Relaxed structures from a DFT study of O on Si's site at the coherent twin boundary on (111) in Si (Fd-3m)

They can include metastable forms and reference structures, such as a clean host or a free molecule. Learned potentials proposed many of the starting structures, and made any amorphous part.

A guest at one site (OSi287), relaxed in r2SCAN:
288
Lattice="11.5496 -6.6682 0 0 13.3363 0 0 0 37.7546" pbc="T T T"
Si 7.658 -0.011 0.006
Si 11.522 -0.036 -0.002
Si 9.578 3.306 0.011
Si 3.819 6.637 0.006
Si 7.652 6.641 0.011
Si 5.73 9.996 -0.002
Si 5.655 3.265 0.221
Si 9.579 -3.333 2.335
Si 3.579 0.179 2.252
Si 1.944 3.01 2.252
Si 11.48 6.628 2.338
Si 1.903 9.962 2.335
Si 5.691 -3.233 2.352
Si 7.659 0.011 2.363
Si 9.62 3.295 2.361
Si 0.046 6.545 2.352
Si 3.839 6.628 2.363
Si 7.664 6.683 2.362
O 3.064 1.769 2.508
Si 5.669 3.273 2.687
Si 11.48 -4.486 3.112
Si 7.636 -4.395 3.13
Si 9.602 -1.118 3.13
Si 5.622 -0.929 3.111
Si 2.007 5.333 3.111
Si 9.58 5.531 3.135
Si 0.012 8.81 3.13
Si 3.832 8.874 3.13
Si 1.855 12.185 3.112
Si 7.701 2.215 3.187
Si 5.769 5.562 3.187
Si 4.117 2.377 5.264
Si 7.749 -4.396 5.481
Si 1.969 -1.062 5.457
Si 5.787 -1.056 5.465
Si 9.667 -1.089 5.485
Si 0.065 2.235 5.457
Si 7.796 2.231 5.529
Si 1.979 5.539 5.465
Si 5.83 5.635 5.529
Si 9.657 5.575 5.488
Si 0.067 8.909 5.481
Si 3.89 8.916 5.485
Si 2.106 1.216 6.087
Si 7.724 -2.173 6.25
Si 1.981 7.775 6.25
Si 9.68 -5.531 6.254
Si 3.879 -2.19 6.253
Si 9.712 1.128 6.291
Si 5.849 1.157 6.268
Si 0.043 4.454 6.253
Si 3.926 4.487 6.268
Si 7.741 4.469 6.283
Si 5.833 7.846 6.291
Si 0.05 11.149 6.254
Si 2.021 1.167 8.502
Si 9.67 -5.532 8.607
Si 3.885 -2.197 8.609
Si 7.731 -2.19 8.609
Si 5.817 1.145 8.624
Si 9.681 1.132 8.638
Si 0.04 4.462 8.609
Si 3.9 4.465 8.624
Si 7.743 4.47 8.633
Si 1.969 7.79 8.609
Si 5.821 7.817 8.638
Si 0.045 11.14 8.607
Si 0.081 0.047 9.34
Si 5.811 -3.297 9.414
Si 9.659 -3.308 9.395
Si 3.889 0.03 9.387
Si 7.744 0.028 9.406
Si 1.971 3.353 9.387
Si 5.819 3.359 9.42
Si 9.672 3.362 9.412
Si 0.05 6.681 9.414
Si 3.896 6.692 9.406
Si 7.748 6.695 9.412
Si 1.964 10.019 9.395
Si 0.052 0.03 11.738
Si 5.806 -3.308 11.788
Si 9.654 -3.313 11.774
Si 3.88 0.023 11.769
Si 7.734 0.022 11.783
Si 1.96 3.348 11.769
Si 5.81 3.354 11.793
Si 9.662 3.356 11.786
Si 0.038 6.682 11.788
Si 3.886 6.686 11.783
Si 7.738 6.689 11.786
Si 1.958 10.017 11.774
Si 9.67 -5.539 12.555
Si 3.877 -2.2 12.567
Si 7.732 -2.202 12.573
Si 1.96 1.131 12.566
Si 5.805 1.128 12.571
Si 9.66 1.13 12.572
Si 0.033 4.458 12.567
Si 3.879 4.463 12.571
Si 7.735 4.466 12.576
Si 1.96 7.797 12.573
Si 5.809 7.801 12.572
Si 0.038 11.144 12.555
Si 9.657 -5.544 14.916
Si 3.873 -2.206 14.925
Si 7.726 -2.208 14.928
Si 1.95 1.126 14.925
Si 5.798 1.124 14.927
Si 9.651 1.126 14.927
Si 0.026 4.457 14.925
Si 3.872 4.459 14.927
Si 7.726 4.46 14.93
Si 1.951 7.795 14.928
Si 5.8 7.795 14.927
Si 0.027 11.135 14.916
Si 7.728 -4.434 15.708
Si 1.948 -1.096 15.714
Si 5.798 -1.099 15.714
Si 9.65 -1.098 15.713
Si 0.025 2.235 15.714
Si 3.873 2.236 15.713
Si 7.723 2.235 15.713
Si 1.947 5.57 15.714
Si 5.797 5.57 15.713
Si 9.651 5.572 15.711
Si 0.024 8.91 15.708
Si 3.874 8.906 15.713
Si 7.718 -4.438 18.068
Si 1.94 -1.102 18.073
Si 5.79 -1.103 18.072
Si 9.641 -1.103 18.072
Si 0.016 2.231 18.073
Si 3.864 2.231 18.072
Si 7.715 2.231 18.072
Si 1.939 5.566 18.072
Si 5.789 5.566 18.072
Si 9.641 5.566 18.07
Si 0.016 8.902 18.068
Si 3.866 8.901 18.072
Si 5.791 -3.327 18.858
Si 9.639 -3.326 18.859
Si 0.014 0.008 18.861
Si 3.864 0.008 18.86
Si 7.714 0.007 18.859
Si 1.939 3.342 18.86
Si 5.788 3.342 18.859
Si 9.639 3.343 18.857
Si 0.014 6.678 18.858
Si 3.863 6.677 18.859
Si 7.714 6.676 18.857
Si 1.939 10.011 18.859
Si 5.781 -3.331 21.218
Si 9.63 -3.331 21.219
Si 0.005 0.003 21.22
Si 3.855 0.003 21.219
Si 7.705 0.003 21.218
Si 1.93 3.337 21.219
Si 5.78 3.337 21.218
Si 9.63 3.337 21.217
Si 0.006 6.672 21.218
Si 3.855 6.671 21.218
Si 7.706 6.671 21.217
Si 1.93 10.006 21.219
Si 9.628 -5.555 22.006
Si 3.854 -2.221 22.006
Si 7.704 -2.221 22.006
Si 1.929 1.114 22.007
Si 5.779 1.114 22.005
Si 9.628 1.114 22.004
Si 0.004 4.448 22.006
Si 3.854 4.448 22.005
Si 7.704 4.448 22.004
Si 1.929 7.782 22.006
Si 5.779 7.781 22.004
Si 0.004 11.116 22.006
Si 7.695 -2.226 24.365
Si 11.545 -2.226 24.366
Si 1.921 1.109 24.366
Si 5.771 1.109 24.365
Si 9.62 1.109 24.363
Si 3.846 4.443 24.365
Si 7.695 4.443 24.363
Si 11.545 4.442 24.366
Si 1.92 7.777 24.365
Si 5.77 7.776 24.363
Si 9.62 7.777 24.366
Si 3.845 11.111 24.366
Si 11.543 -4.45 25.153
Si 5.769 -1.115 25.152
Si 9.619 -1.114 25.152
Si 3.845 2.22 25.152
Si 7.694 2.22 25.151
Si 11.543 2.218 25.152
Si 1.92 5.553 25.152
Si 5.769 5.553 25.151
Si 9.618 5.553 25.151
Si 3.845 8.886 25.152
Si 7.693 8.887 25.152
Si 1.918 12.222 25.153
Si 11.534 -4.456 27.511
Si 5.761 -1.118 27.509
Si 9.61 -1.117 27.509
Si 3.837 2.215 27.509
Si 7.686 2.215 27.509
Si 11.534 2.213 27.509
Si 1.912 5.548 27.509
Si 5.762 5.548 27.509
Si 9.608 5.547 27.508
Si 3.838 8.881 27.509
Si 7.683 8.882 27.509
Si 1.908 12.216 27.511
Si 9.606 -3.341 28.294
Si 3.834 -0.009 28.298
Si 7.683 -0.006 28.301
Si 11.536 -0.011 28.301
Si 1.91 3.324 28.298
Si 5.761 3.326 28.3
Si 9.609 3.325 28.302
Si 3.836 6.657 28.301
Si 7.684 6.659 28.302
Si 11.528 6.656 28.303
Si 1.909 9.99 28.294
Si 5.759 9.996 28.301
Si 9.593 -3.346 30.669
Si 3.823 -0.014 30.675
Si 7.673 -0.01 30.68
Si 11.528 -0.018 30.68
Si 1.9 3.317 30.675
Si 5.752 3.321 30.678
Si 9.597 3.318 30.681
Si 3.828 6.649 30.68
Si 11.512 6.646 30.684
Si 7.672 6.652 30.681
Si 1.899 9.981 30.669
Si 5.748 9.992 30.68
Si 11.515 -4.46 31.451
Si 5.747 -1.12 31.473
Si 9.597 -1.125 31.463
Si 3.826 2.209 31.464
Si 7.673 2.211 31.478
Si 11.524 2.205 31.466
Si 1.904 5.537 31.473
Si 5.751 5.539 31.478
Si 9.584 5.533 31.489
Si 3.824 8.873 31.463
Si 7.671 8.877 31.466
Si 1.895 12.202 31.451
Si 11.502 -4.466 33.801
Si 5.738 -1.118 33.833
Si 9.589 -1.128 33.818
Si 3.818 2.204 33.819
Si 7.664 2.206 33.839
Si 11.516 2.198 33.823
Si 1.901 5.528 33.833
Si 5.743 5.534 33.839
Si 3.817 8.868 33.818
Si 7.662 8.874 33.823
Si 1.883 12.194 33.801
Si 9.565 5.522 33.858
Si 7.663 -2.237 34.607
Si 11.512 -2.246 34.594
Si 1.877 1.084 34.553
Si 5.739 1.107 34.632
Si 9.593 1.09 34.616
Si 3.828 4.416 34.632
Si 11.509 4.42 34.606
Si 1.894 7.755 34.607
Si 5.74 7.762 34.616
Si 9.583 7.757 34.606
Si 3.811 11.093 34.594
Si 7.634 4.407 34.682
Si 11.493 -2.247 36.948
Si 1.866 1.077 36.89
Si 3.801 11.077 36.948
Si 7.653 -2.232 36.963
Si 5.725 1.107 37
Si 9.59 1.085 36.977
Si 3.821 4.404 37
Si 11.501 4.417 36.961
Si 1.894 7.744 36.963
Si 5.735 7.763 36.977
Si 9.576 7.751 36.961
Si 7.597 4.386 37.075
Si 9.573 -3.356 37.739
Si 3.784 -0.027 37.684
Si 1.869 3.291 37.684
Si 11.506 6.643 37.734
Si 1.88 9.968 37.739

A guest at one site (OSi287), relaxed in r2SCAN:
288
Lattice="11.5496 -6.6682 0 0 13.3363 0 0 0 37.7546" pbc="T T T"
Si 9.706 -3.443 -0.002
Si 9.612 3.355 0.007
Si 7.712 6.646 0.007
Si 1.872 10.127 -0.001
O 10.935 6.313 0.252
Si 11.414 6.59 2.058
Si 9.609 -3.343 2.338
Si 3.826 -0.005 2.299
Si 7.677 -0.02 2.334
Si 11.532 -0.007 2.337
Si 1.908 3.316 2.299
Si 5.75 3.319 2.337
Si 3.821 6.658 2.334
Si 1.91 9.993 2.338
Si 5.761 9.99 2.337
Si 9.583 3.306 2.353
Si 7.655 6.646 2.353
Si 11.527 -4.528 2.985
Si 1.842 12.247 2.985
Si 5.742 -1.123 3.111
Si 9.606 -1.12 3.118
Si 3.823 2.207 3.112
Si 7.664 2.195 3.128
Si 11.529 2.215 3.12
Si 1.899 5.533 3.111
Si 5.733 5.539 3.128
Si 9.583 5.532 3.1
Si 3.834 8.879 3.118
Si 7.683 8.876 3.12
Si 11.531 -4.506 5.386
Si 1.864 12.238 5.386
Si 5.748 -1.121 5.465
Si 9.604 -1.128 5.47
Si 3.828 2.21 5.467
Si 7.676 2.204 5.48
Si 11.529 2.211 5.474
Si 1.903 5.538 5.465
Si 5.747 5.545 5.48
Si 9.61 5.548 5.461
Si 3.826 8.881 5.47
Si 7.679 8.879 5.474
Si 11.529 -2.27 6.21
Si 1.899 1.096 6.234
Si 7.68 4.434 6.247
Si 11.531 4.438 6.242
Si 9.609 7.766 6.242
Si 3.799 11.119 6.21
Si 7.675 -2.233 6.254
Si 5.749 1.098 6.26
Si 9.606 1.096 6.258
Si 3.825 4.43 6.26
Si 1.903 7.763 6.254
Si 5.752 7.771 6.258
Si 11.531 -2.253 8.58
Si 7.68 -2.232 8.608
Si 1.903 1.098 8.596
Si 5.755 1.1 8.613
Si 9.608 1.099 8.611
Si 3.83 4.433 8.613
Si 7.685 4.437 8.605
Si 11.535 4.439 8.602
Si 1.907 7.766 8.608
Si 5.756 7.771 8.611
Si 9.612 7.77 8.602
Si 3.815 11.112 8.58
Si 9.607 -3.346 9.394
Si 3.827 -0.01 9.394
Si 7.682 -0.01 9.401
Si 11.533 -0.025 9.384
Si 1.905 3.319 9.394
Si 5.76 3.325 9.398
Si 9.611 3.325 9.395
Si 3.833 6.657 9.401
Si 7.686 6.661 9.395
Si 11.533 6.659 9.399
Si 1.906 9.992 9.394
Si 5.745 10 9.384
Si 9.613 -3.341 11.773
Si 3.835 -0.007 11.773
Si 7.688 -0.006 11.778
Si 11.539 -0.013 11.767
Si 1.911 3.325 11.773
Si 5.765 3.328 11.776
Si 9.615 3.328 11.774
Si 3.839 6.661 11.778
Si 7.69 6.663 11.774
Si 11.538 6.662 11.777
Si 1.913 9.996 11.773
Si 5.758 9.999 11.767
Si 7.686 -2.23 12.563
Si 11.538 -2.231 12.567
Si 1.913 1.105 12.568
Si 5.762 1.105 12.565
Si 9.617 1.104 12.562
Si 3.838 4.438 12.566
Si 7.69 4.44 12.566
Si 11.539 4.439 12.567
Si 1.912 7.772 12.563
Si 5.764 7.776 12.562
Si 9.614 7.774 12.567
Si 3.837 11.108 12.567
Si 7.693 -2.227 14.922
Si 11.544 -2.226 14.925
Si 1.919 1.108 14.926
Si 5.768 1.108 14.924
Si 9.62 1.108 14.922
Si 3.844 4.442 14.924
Si 7.695 4.443 14.924
Si 11.544 4.442 14.925
Si 1.918 7.776 14.922
Si 5.77 7.778 14.922
Si 9.619 7.777 14.925
Si 3.844 11.11 14.925
Si 11.544 -4.448 15.713
Si 5.77 -1.115 15.712
Si 9.619 -1.114 15.711
Si 3.845 2.22 15.713
Si 7.695 2.219 15.71
Si 11.545 2.22 15.712
Si 1.92 5.554 15.712
Si 5.769 5.554 15.71
Si 9.62 5.554 15.713
Si 3.844 8.887 15.711
Si 7.694 8.888 15.712
Si 1.92 12.222 15.713
Si 7.7 -4.445 18.072
Si 1.925 -1.111 18.073
Si 5.775 -1.111 18.072
Si 9.625 -1.111 18.071
Si 0 2.223 18.073
Si 3.85 2.223 18.073
Si 7.7 2.223 18.071
Si 1.925 5.557 18.072
Si 5.775 5.557 18.071
Si 9.625 5.557 18.073
Si 0.001 8.891 18.072
Si 3.85 8.891 18.071
Si 5.776 -3.333 18.861
Si 9.625 -3.333 18.861
Si 0.001 0.001 18.861
Si 3.851 0.001 18.861
Si 7.701 0.001 18.861
Si 1.926 3.335 18.861
Si 5.776 3.335 18.861
Si 9.626 3.334 18.86
Si 0.001 6.669 18.861
Si 3.851 6.669 18.861
Si 7.7 6.669 18.86
Si 1.926 10.003 18.861
Si 5.782 -3.329 21.221
Si 9.631 -3.329 21.222
Si 0.007 0.004 21.221
Si 3.857 0.004 21.222
Si 7.706 0.004 21.221
Si 1.931 3.338 21.222
Si 5.781 3.338 21.222
Si 9.631 3.338 21.221
Si 0.007 6.672 21.221
Si 3.857 6.672 21.221
Si 7.706 6.672 21.221
Si 1.932 10.006 21.222
Si 9.632 -5.552 22.009
Si 3.857 -2.219 22.01
Si 7.707 -2.217 22.011
Si 1.932 1.116 22.01
Si 5.782 1.115 22.012
Si 9.632 1.115 22.009
Si 7.707 4.45 22.009
Si 0.007 4.45 22.01
Si 3.856 4.45 22.012
Si 1.933 7.784 22.011
Si 5.782 7.785 22.009
Si 0.007 11.118 22.009
Si 9.638 -5.549 24.369
Si 3.863 -2.215 24.37
Si 7.714 -2.214 24.373
Si 1.937 1.119 24.37
Si 5.787 1.117 24.373
Si 9.639 1.118 24.369
Si 0.013 4.454 24.37
Si 3.861 4.454 24.373
Si 7.712 4.453 24.368
Si 1.94 7.788 24.373
Si 5.788 7.789 24.369
Si 0.013 11.121 24.369
Si 7.714 -4.437 25.157
Si 1.938 -1.104 25.157
Si 5.788 -1.106 25.162
Si 9.64 -1.102 25.163
Si 0.013 2.231 25.157
Si 3.862 2.23 25.159
Si 7.715 2.23 25.156
Si 1.936 5.566 25.162
Si 5.788 5.566 25.156
Si 9.637 5.565 25.156
Si 0.014 8.899 25.157
Si 3.865 8.9 25.163
Si 7.722 -4.434 27.514
Si 1.944 -1.101 27.515
Si 5.793 -1.106 27.522
Si 9.647 -1.098 27.523
Si 0.018 2.234 27.515
Si 3.868 2.233 27.517
Si 7.721 2.233 27.513
Si 1.938 5.57 27.522
Si 5.794 5.571 27.513
Si 9.643 5.568 27.513
Si 0.021 8.905 27.514
Si 3.872 8.904 27.523
Si 5.803 -3.329 28.323
Si 9.645 -3.323 28.31
Si 0.019 0.011 28.303
Si 3.868 0.009 28.31
Si 7.718 0.011 28.305
Si 1.942 3.346 28.31
Si 5.796 3.347 28.297
Si 9.646 3.346 28.305
Si 0.018 6.69 28.323
Si 3.868 6.679 28.305
Si 7.721 6.681 28.305
Si 1.944 10.014 28.31
Si 5.819 -3.333 30.709
Si 9.655 -3.321 30.689
Si 0.024 0.014 30.68
Si 3.872 0.012 30.689
Si 7.722 0.012 30.682
Si 1.946 3.348 30.689
Si 5.803 3.351 30.672
Si 9.651 3.35 30.684
Si 0.022 6.706 30.709
Si 3.872 6.682 30.682
Si 7.727 6.684 30.684
Si 1.951 10.022 30.689
Si 7.754 -4.446 31.516
Si 1.944 -1.095 31.482
Si 5.801 -1.103 31.475
Si 9.65 -1.094 31.474
Si 0.023 2.231 31.482
Si 3.881 2.241 31.464
Si 7.725 2.237 31.465
Si 1.945 5.576 31.475
Si 5.8 5.572 31.465
Si 9.65 5.572 31.468
Si 0.026 8.939 31.516
Si 3.877 8.904 31.474
Si 1.946 -1.07 33.84
Si 5.801 -1.108 33.83
Si 9.655 -1.094 33.828
Si 0.046 2.22 33.84
Si 3.887 2.244 33.815
Si 7.727 2.235 33.819
Si 1.941 5.578 33.83
Si 5.799 5.574 33.819
Si 9.643 5.568 33.823
Si 3.88 8.908 33.828
Si 7.78 -4.46 33.897
Si 0.027 8.967 33.897
Si 3.864 -2.206 34.61
Si 7.735 -2.218 34.615
Si 1.981 1.144 34.631
Si 5.805 1.121 34.6
Si 9.655 1.135 34.611
Si 0.021 4.45 34.61
Si 3.873 4.467 34.601
Si 7.716 4.455 34.609
Si 1.947 7.808 34.615
Si 5.811 7.794 34.611
Si 9.729 -5.601 34.718
Si 0.014 11.226 34.718
Si 7.759 -2.278 36.964
Si 3.856 -2.191 36.964
Si 1.895 1.094 36.961
Si 5.802 1.098 36.951
Si 9.654 1.127 36.961
Si 0.031 4.435 36.964
Si 7.682 4.435 36.966
Si 3.852 4.476 36.951
Si 5.803 7.797 36.961
Si 1.907 7.859 36.964
Si 11.45 4.69 37.116
Si 9.787 7.571 37.116
Si 5.785 -3.322 37.739
Si 3.844 0.039 37.705
Si 7.74 -0.023 37.738
Si 1.956 3.31 37.705
Si 5.762 3.327 37.737
Si 0.016 6.671 37.739
Si 3.85 6.715 37.738

A guest at one site (OSi287), relaxed in r2SCAN:
288
Lattice="11.5496 -6.6682 0 0 13.3363 0 0 0 37.7546" pbc="T T T"
Si 9.592 3.315 0.027
Si 1.959 9.984 0.028
O 0 12.477 0.595
Si 0 13.031 2.188
Si 9.643 -3.386 2.305
Si 7.689 -0.057 2.336
Si 3.823 -0.027 2.32
Si 1.907 3.282 2.305
Si 5.773 3.295 2.339
Si 0.001 6.64 2.339
Si 3.862 6.611 2.337
Si 7.727 6.641 2.32
Si 5.777 9.963 2.339
Si 9.587 3.261 2.376
Si 1.963 9.93 2.376
Si 0.001 2.034 2.935
Si 9.632 -1.164 3.107
Si 5.754 -1.149 3.108
Si 3.837 2.191 3.111
Si 7.674 2.151 3.143
Si 1.919 5.504 3.107
Si 5.797 5.519 3.107
Si 9.6 5.48 3.147
Si 3.877 8.82 3.144
Si 0.001 8.854 3.135
Si 7.713 8.859 3.111
Si 1.951 12.148 3.147
Si 0 2.116 5.352
Si 9.628 -1.159 5.463
Si 5.764 -1.149 5.469
Si 3.845 2.187 5.468
Si 7.691 2.17 5.493
Si 1.922 5.509 5.463
Si 5.786 5.519 5.469
Si 9.624 5.51 5.496
Si 0 8.849 5.488
Si 3.859 8.839 5.493
Si 7.705 8.855 5.468
Si 1.926 12.179 5.496
Si 1.919 1.071 6.244
Si 0 4.354 6.194
Si 9.632 7.739 6.244
Si 7.697 -2.258 6.251
Si 5.762 1.069 6.268
Si 9.626 1.062 6.262
Si 3.853 4.41 6.251
Si 7.698 4.397 6.268
Si 1.924 7.73 6.262
Si 5.788 7.737 6.268
Si 0 11.07 6.275
Si 3.852 11.065 6.268
Si 7.698 -2.255 8.609
Si 1.919 1.08 8.605
Si 5.768 1.076 8.621
Si 9.625 1.072 8.616
Si 0 4.386 8.57
Si 3.851 4.413 8.609
Si 7.699 4.408 8.622
Si 1.925 7.74 8.616
Si 5.781 7.744 8.621
Si 9.63 7.748 8.605
Si 0 11.079 8.626
Si 3.85 11.076 8.622
Si 9.626 -3.367 9.395
Si 3.842 -0.034 9.403
Si 7.697 -0.034 9.405
Si 1.924 3.301 9.395
Si 5.772 3.301 9.407
Si 9.625 3.296 9.408
Si 0 6.614 9.383
Si 3.853 6.634 9.405
Si 7.707 6.634 9.403
Si 1.925 9.964 9.408
Si 5.778 9.969 9.407
Si 0 13.306 9.405
Si 9.626 -3.356 11.775
Si 3.846 -0.023 11.781
Si 7.698 -0.023 11.782
Si 1.924 3.312 11.775
Si 5.773 3.312 11.784
Si 9.625 3.309 11.784
Si 0 6.636 11.767
Si 3.852 6.645 11.782
Si 7.704 6.645 11.781
Si 1.925 9.977 11.784
Si 5.777 9.98 11.783
Si 0 13.315 11.782
Si 7.702 -2.244 12.571
Si 1.924 1.092 12.571
Si 5.772 1.089 12.571
Si 9.627 1.085 12.567
Si 0 4.421 12.57
Si 3.848 4.424 12.571
Si 7.7 4.423 12.572
Si 1.922 7.753 12.567
Si 5.777 7.757 12.571
Si 9.626 7.76 12.571
Si 0 11.092 12.572
Si 3.85 11.092 12.572
Si 7.701 -2.235 14.928
Si 1.925 1.101 14.928
Si 5.774 1.099 14.928
Si 9.627 1.097 14.925
Si 0 4.433 14.927
Si 3.849 4.433 14.928
Si 7.7 4.433 14.928
Si 1.923 7.766 14.925
Si 5.776 7.767 14.928
Si 9.625 7.769 14.928
Si 0 11.102 14.928
Si 3.85 11.102 14.928
Si 5.775 -1.123 15.714
Si 9.625 -1.123 15.715
Si 0 2.212 15.716
Si 3.85 2.212 15.715
Si 7.701 2.211 15.712
Si 1.924 5.545 15.715
Si 5.774 5.546 15.714
Si 9.625 5.547 15.714
Si 0 8.88 15.713
Si 3.849 8.879 15.712
Si 7.7 8.88 15.715
Si 1.925 12.215 15.714
Si 7.7 -4.446 18.074
Si 1.925 -1.112 18.073
Si 5.776 -1.112 18.073
Si 9.625 -1.112 18.074
Si 0 2.222 18.075
Si 3.85 2.222 18.074
Si 7.7 2.221 18.072
Si 1.925 5.556 18.074
Si 5.775 5.556 18.073
Si 9.625 5.556 18.073
Si 0 8.89 18.072
Si 3.85 8.889 18.072
Si 5.775 -3.334 18.861
Si 9.625 -3.334 18.862
Si 0 0 18.861
Si 3.85 0 18.86
Si 7.7 0 18.86
Si 1.925 3.335 18.862
Si 5.775 3.334 18.861
Si 9.625 3.335 18.859
Si 0 6.669 18.861
Si 3.85 6.668 18.86
Si 7.699 6.669 18.86
Si 1.925 10.003 18.859
Si 5.776 -3.323 21.22
Si 9.625 -3.324 21.221
Si 0 0.01 21.219
Si 3.851 0.01 21.22
Si 7.701 0.01 21.22
Si 1.925 3.344 21.221
Si 5.775 3.345 21.22
Si 9.625 3.345 21.218
Si 0 6.679 21.219
Si 3.849 6.678 21.22
Si 7.699 6.678 21.22
Si 1.925 10.013 21.218
Si 9.624 -5.546 22.007
Si 3.85 -2.211 22.006
Si 7.7 -2.21 22.01
Si 1.925 1.122 22.007
Si 5.776 1.123 22.007
Si 9.625 1.124 22.006
Si 0 4.458 22.008
Si 3.849 4.458 22.01
Si 7.7 4.457 22.006
Si 1.925 7.792 22.006
Si 5.774 7.791 22.007
Si 0 11.125 22.006
Si 9.625 -5.537 24.365
Si 3.85 -2.202 24.365
Si 7.702 -2.2 24.37
Si 1.926 1.131 24.365
Si 5.777 1.133 24.365
Si 9.626 1.135 24.365
Si 0 4.468 24.367
Si 3.849 4.468 24.37
Si 7.7 4.467 24.365
Si 1.924 7.803 24.365
Si 5.773 7.801 24.366
Si 0 11.135 24.365
Si 0 2.244 25.15
Si 7.699 -4.424 25.15
Si 1.925 -1.091 25.152
Si 5.774 -1.088 25.153
Si 9.628 -1.084 25.155
Si 3.851 2.244 25.15
Si 7.702 2.246 25.153
Si 1.922 5.584 25.155
Si 5.776 5.58 25.153
Si 9.625 5.577 25.152
Si 0 8.915 25.154
Si 3.848 8.914 25.153
Si 7.699 -4.416 27.506
Si 1.925 -1.083 27.51
Si 5.772 -1.079 27.51
Si 9.629 -1.07 27.513
Si 0.001 2.254 27.505
Si 3.852 2.252 27.506
Si 7.704 2.256 27.511
Si 1.921 5.598 27.513
Si 5.779 5.589 27.51
Si 9.626 5.585 27.51
Si 0.001 8.927 27.512
Si 3.847 8.924 27.511
Si 5.774 -3.302 28.296
Si 9.623 -3.296 28.285
Si 0 0.03 28.296
Si 3.845 0.031 28.304
Si 7.697 0.033 28.298
Si 1.928 3.372 28.285
Si 5.777 3.366 28.296
Si 9.628 3.366 28.311
Si 0 6.715 28.321
Si 3.853 6.702 28.298
Si 7.706 6.699 28.304
Si 1.922 10.035 28.311
Si 5.773 -3.293 30.672
Si 9.622 -3.282 30.656
Si 0 0.04 30.672
Si 3.84 0.039 30.683
Si 7.696 0.044 30.674
Si 1.929 3.386 30.656
Si 5.777 3.375 30.672
Si 9.629 3.379 30.693
Si 0 6.742 30.71
Si 3.854 6.712 30.674
Si 7.711 6.707 30.684
Si 1.922 10.047 30.692
Si 0.001 2.276 31.42
Si 7.704 -4.4 31.454
Si 1.914 -1.071 31.487
Si 5.771 -1.069 31.461
Si 9.625 -1.062 31.459
Si 3.847 2.268 31.454
Si 7.698 2.265 31.47
Si 1.926 5.606 31.459
Si 5.78 5.599 31.461
Si 9.637 5.597 31.488
Si 3.853 8.933 31.47
Si 0.001 8.971 31.539
Si 7.701 -4.385 33.808
Si 5.763 -1.065 33.815
Si 9.627 -1.053 33.811
Si 0 2.288 33.757
Si 3.848 2.283 33.808
Si 7.695 2.267 33.827
Si 1.923 5.615 33.811
Si 5.787 5.603 33.816
Si 3.855 8.936 33.827
Si 1.908 -1.056 33.852
Si 9.642 5.612 33.852
Si 0 9.021 33.931
Si 9.645 -5.486 34.572
Si 3.841 -2.179 34.61
Si 7.697 -2.167 34.591
Si 1.906 1.182 34.572
Si 5.758 1.156 34.603
Si 9.625 1.166 34.613
Si 0 4.496 34.586
Si 3.853 4.502 34.591
Si 7.709 4.489 34.61
Si 1.925 7.834 34.612
Si 5.792 7.824 34.603
Si 0.001 11.268 34.819
Si 9.851 -5.463 36.894
Si 7.691 -2.2 36.941
Si 1.699 1.205 36.894
Si 0.001 4.514 36.943
Si 3.86 4.469 36.941
Si 3.835 -2.191 36.965
Si 5.685 1.132 36.957
Si 9.596 1.12 36.961
Si 7.716 4.477 36.965
Si 1.956 7.79 36.961
Si 5.865 7.8 36.957
Si 0 11.176 37.277
Si 5.776 -3.313 37.738
Si 9.641 -3.289 37.711
Si 3.673 0.044 37.718
Si 7.644 0.012 37.739
Si 1.909 3.379 37.71
Si 5.773 3.356 37.738
Si 0.001 6.709 37.741
Si 3.905 6.683 37.739
Si 7.877 6.711 37.718
